First-principles data

formula & symmetry & method & energy difference between the n-type and p-type doping limits [eV] \\
\hline
Zn2AlSiPSe4 & C2221 & derived from HSE06, and from the study of doping limits (r2SCAN, against HSE06's band edges) & 0.92 \\
rhombohedral Sr3N2H4 & R-3m & derived from HSE06, and from the study of doping limits (r2SCAN+rVV10, against HSE06's band edges) & 0.24 \\
monoclinic Ca3Y2Te6 & C2/m & derived from HSE06, and from the study of doping limits (r2SCAN+rVV10, against HSE06's band edges) & 1.26 \\
LiAlSiTeSe3 & P1 & derived from HSE06, and from the study of doping limits (r2SCAN+rVV10, against HSE06's band edges) & 0.97 \\
tetragonal RbGaGe4Se10 & I-4 & derived from HSE06, and from the study of doping limits (r2SCAN+rVV10, against HSE06's band edges) & 0.93 \\
MgGa3SnP5 & P1 & derived from HSE06, and from the study of doping limits (r2SCAN, against HSE06's band edges) & 0.60 \\
triclinic Zn2InAl3Se8 & P1 & derived from HSE06, and from the study of doping limits (r2SCAN+rVV10, against HSE06's band edges) & 1.26 \\
orthorhombic Ga2Ti2Sn2O9 & Pbam & derived from HSE06, and from the study of doping limits (r2SCAN, against HSE06's band edges) & 0.15 \\
rhombohedral ZnGa4As4S & R3m & derived from HSE06, and from the study of doping limits (r2SCAN, against HSE06's band edges) & 1.35 \\
La3SbS6 & P63 & derived from HSE06, and from the study of doping limits (r2SCAN, against HSE06's band edges) & 1.18 \\
monoclinic zinc selenogallate & C2 & derived from HSE06, and from the study of doping limits (r2SCAN+rVV10, against HSE06's band edges) & 0.78 \\
AlSi10C12P & P3 & derived from HSE06, and from the study of doping limits (r2SCAN, against HSE06's band edges) & 0.99 \\
LiTlMg2Zn4S8 & Pmn21 & derived from HSE06, and from the study of doping limits (r2SCAN+rVV10, against HSE06's band edges) & 0.68 \\
Ga3AsS3 & Cc & derived from HSE06, and from the study of doping limits (r2SCAN+rVV10, against HSE06's band edges) & 1.30 \\
monoclinic VO2Br & P21/m & derived from HSE06, and from the study of doping limits (r2SCAN+rVV10, against HSE06's band edges) & 1.83 \\
LiCu4Mg9BeGa5Te20 & I-4 & derived from HSE06, and from the study of doping limits (r2SCAN+rVV10, against HSE06's band edges) & 0.51 \\
tetragonal Li2MgGeSe4 & I-4 & derived from HSE06, and from the study of doping limits (r2SCAN, against HSE06's band edges) & 0.98 \\
Li3In3SiTe4Se4 & Pc & derived from HSE06, and from the study of doping limits (r2SCAN+rVV10, against HSE06's band edges) & 0.47 \\
tetragonal Mg30HgZnSe31 & P4mm & derived from HSE06, and from the study of doping limits (r2SCAN+rVV10, against HSE06's band edges) & 0.60 \\
cubic Mg3Ga10Ge3P16 & P-43n & derived from HSE06, and from the study of doping limits (r2SCAN, against HSE06's band edges) & 0.66 \\
monoclinic Li2W5S12 & P2 & derived from HSE06, and from the study of doping limits (r2SCAN+rVV10, against HSE06's band edges) & 0.58 \\
tetragonal magnesium indium telluride & I-4 & derived from HSE06, and from the study of doping limits (r2SCAN+rVV10, against HSE06's band edges) & 0.78 \\
monoclinic MgAl6SiP8 & Pm & derived from HSE06, and from the study of doping limits (r2SCAN, against HSE06's band edges) & 0.77 \\
LiAlSi2As4 & P-42c & derived from HSE06, and from the study of doping limits (r2SCAN, against HSE06's band edges) & 0.38 \\
orthorhombic CuSi2N3 & Cmc21 & derived from HSE06, and from the study of doping limits (r2SCAN, against HSE06's band edges) & 1.58 \\
monoclinic CuGaAl2S5 & C2 & derived from HSE06, and from the study of doping limits (r2SCAN, against HSE06's band edges) & 1.09 \\
Li6CdGe3Te2Se4S4 & C2 & derived from HSE06, and from the study of doping limits (r2SCAN, against HSE06's band edges) & 0.67 \\
Li6ZnGe3Te2S8 & C2 & derived from HSE06, and from the study of doping limits (r2SCAN+rVV10, against HSE06's band edges) & 0.84 \\
tetragonal Zn4PS2I & I-4 & derived from HSE06, and from the study of doping limits (r2SCAN, against HSE06's band edges) & 0.56 \\
Mg2AlGe2P5 & I-4 & derived from HSE06, and from the study of doping limits (r2SCAN, against HSE06's band edges) & 0.45 \\
tetragonal NaMg14GaS16 & I4/mmm & derived from HSE06, and from the study of doping limits (r2SCAN, against HSE06's band edges) & 0.61 \\
orthorhombic Li2MgSnSe4 & Aem2 & derived from HSE06, and from the study of doping limits (r2SCAN+rVV10, against HSE06's band edges) & 0.70 \\